Relaxed structures from a DFT study of Zr (P63/mmc); in shear on (0001) along [2-1-10]

They can include metastable forms, forms that only their symmetry keeps from distorting, and reference structures, such as a clean host or a free molecule. Many lattices were held, and may come from another functional.

The crystal (Zr), relaxed in r2SCAN with its shear strain held at 1.4% and its other strains free:
{"group": "C2/c", "cell": {"a": 3.246, "b": 5.623, "c": 5.153, "beta": 90.8}, "sites": [["Zr", "4e", 0, "1/3", 0.25]]}

The crystal (Zr), relaxed in r2SCAN with its shear strain held at 3.5% and its other strains free:
{"group": "C2/c", "cell": {"a": 3.246, "b": 5.619, "c": 5.157, "beta": 92.0}, "sites": [["Zr", "4e", 0, 0.3334, 0.75]]}

The crystal (Zr), relaxed in r2SCAN with its shear strain held at 7% and its other strains free:
{"group": "C2/c", "cell": {"a": 3.246, "b": 5.608, "c": 5.17, "beta": 94.0}, "sites": [["Zr", "4e", 0, 0.3338, 0.25]]}

The crystal (Zr), relaxed in r2SCAN with its shear strain held at 10.5% and its other strains free:
{"group": "C2/c", "cell": {"a": 3.241, "b": 5.598, "c": 5.191, "beta": 95.98}, "sites": [["Zr", "4e", 0, 0.3365, 0.25]]}

The crystal (Zr), relaxed in r2SCAN with its shear strain held at 14% and its other strains free:
{"group": "C2/c", "cell": {"a": 3.237, "b": 5.586, "c": 5.217, "beta": 97.95}, "sites": [["Zr", "4e", 0, 0.3396, 0.75]]}

The crystal (Zr), relaxed in r2SCAN with its shear strain held at 15.75% and its other strains free:
{"group": "C2/c", "cell": {"a": 3.235, "b": 5.581, "c": 5.232, "beta": 98.92}, "sites": [["Zr", "4e", 0, 0.3418, 0.75]]}

The crystal (Zr), relaxed in r2SCAN with its shear strain held at 21% and its other strains free:
{"group": "C2/c", "cell": {"a": 3.224, "b": 5.574, "c": 5.279, "beta": 101.83}, "sites": [["Zr", "4e", 0, 0.3503, 0.75]]}

The crystal (Zr), relaxed in r2SCAN with its shear strain held at 19.25% and its other strains free:
{"group": "C2/c", "cell": {"a": 3.228, "b": 5.574, "c": 5.263, "beta": 100.86}, "sites": [["Zr", "4e", 0, 0.3472, 0.75]]}

The crystal (Zr), relaxed in r2SCAN with its shear strain held at 17.5% and its other strains free:
{"group": "C2/c", "cell": {"a": 3.232, "b": 5.579, "c": 5.246, "beta": 99.9}, "sites": [["Zr", "4e", 0, 0.3444, 0.75]]}

The crystal (Zr), relaxed in PBEsol with its shear strain held at 1.4% and its other strains free:
{"group": "C2/c", "cell": {"a": 3.187, "b": 5.519, "c": 5.116, "beta": 90.8}, "sites": [["Zr", "4e", 0, 0.3334, 0.25]]}

The crystal (Zr), relaxed in PBEsol with its shear strain held at 3.5% and its other strains free:
{"group": "C2/c", "cell": {"a": 3.188, "b": 5.514, "c": 5.119, "beta": 92.0}, "sites": [["Zr", "4e", 0, 0.3334, 0.75]]}

The crystal (Zr), relaxed in PBEsol with its shear strain held at 7% and its other strains free:
{"group": "C2/c", "cell": {"a": 3.187, "b": 5.504, "c": 5.133, "beta": 94.0}, "sites": [["Zr", "4e", 0, 0.3353, 0.75]]}

The crystal (Zr), relaxed in PBEsol with its shear strain held at 10.5% and its other strains free:
{"group": "C2/c", "cell": {"a": 3.181, "b": 5.492, "c": 5.155, "beta": 95.98}, "sites": [["Zr", "4e", 0, 0.339, 0.25]]}

The crystal (Zr), relaxed in PBEsol with its shear strain held at 14% and its other strains free:
{"group": "C2/c", "cell": {"a": 3.172, "b": 5.479, "c": 5.186, "beta": 97.94}, "sites": [["Zr", "4e", 0, 0.3444, 0.25]]}

The crystal (Zr), relaxed in PBEsol with its shear strain held at 17.5% and its other strains free:
{"group": "C2/c", "cell": {"a": 3.163, "b": 5.469, "c": 5.217, "beta": 99.88}, "sites": [["Zr", "4e", 0, 0.3505, 0.25]]}

The crystal (Zr), relaxed in PBEsol with its shear strain held at 21% and its other strains free:
{"group": "C2/c", "cell": {"a": 3.15, "b": 5.463, "c": 5.258, "beta": 101.79}, "sites": [["Zr", "4e", 0, 0.3584, 0.25]]}

The crystal (Zr), relaxed in PBEsol with its shear strain held at 12.25% and its other strains free:
{"group": "C2/c", "cell": {"a": 3.177, "b": 5.486, "c": 5.169, "beta": 96.96}, "sites": [["Zr", "4e", 0, 0.3415, 0.75]]}

The crystal (Zr), relaxed in PBEsol with its shear strain held at 15.24% and its other strains free:
{"group": "C2/c", "cell": {"a": 3.169, "b": 5.475, "c": 5.196, "beta": 98.63}, "sites": [["Zr", "4e", 0, 0.3466, 0.25]]}

The crystal (Zr), relaxed in RPBE with its shear strain held at 1.4% and its other strains free:
{"group": "C2/c", "cell": {"a": 3.262, "b": 5.648, "c": 5.206, "beta": 90.8}, "sites": [["Zr", "4e", 0, 0.3333, 0.75]]}

The crystal (Zr), relaxed in RPBE with its shear strain held at 3.5% and its other strains free:
{"group": "C2/c", "cell": {"a": 3.262, "b": 5.644, "c": 5.21, "beta": 92.0}, "sites": [["Zr", "4e", 0, 0.3335, 0.25]]}

The crystal (Zr), relaxed in RPBE with its shear strain held at 7% and its other strains free:
{"group": "C2/c", "cell": {"a": 3.258, "b": 5.637, "c": 5.226, "beta": 94.0}, "sites": [["Zr", "4e", 0, 0.3355, 0.25]]}

The crystal (Zr), relaxed in RPBE with its shear strain held at 10.5% and its other strains free:
{"group": "C2/c", "cell": {"a": 3.257, "b": 5.622, "c": 5.25, "beta": 95.98}, "sites": [["Zr", "4e", 0, 0.3373, 0.75]]}

The crystal (Zr), relaxed in RPBE with its shear strain held at 14% and its other strains free:
{"group": "C2/c", "cell": {"a": 3.251, "b": 5.61, "c": 5.282, "beta": 97.93}, "sites": [["Zr", "4e", 0, 0.3411, 0.25]]}

The crystal (Zr), relaxed in RPBE with its shear strain held at 17.5% and its other strains free:
{"group": "C2/c", "cell": {"a": 3.241, "b": 5.6, "c": 5.321, "beta": 99.86}, "sites": [["Zr", "4e", 0, 0.347, 0.75]]}

The crystal (Zr), relaxed in RPBE with its shear strain held at 21% and its other strains free:
{"group": "C2/c", "cell": {"a": 3.233, "b": 5.592, "c": 5.36, "beta": 101.77}, "sites": [["Zr", "4e", 0, 0.3523, 0.75]]}

The crystal (Zr), relaxed in RPBE with its shear strain held at 19.25% and its other strains free:
{"group": "C2/c", "cell": {"a": 3.238, "b": 5.595, "c": 5.34, "beta": 100.81}, "sites": [["Zr", "4e", 0, 0.3496, 0.25]]}

The crystal (Zr), relaxed in RPBE with its shear strain held at 16.1% and its other strains free:
{"group": "C2/c", "cell": {"a": 3.246, "b": 5.603, "c": 5.305, "beta": 99.09}, "sites": [["Zr", "4e", 0, 0.3445, 0.25]]}
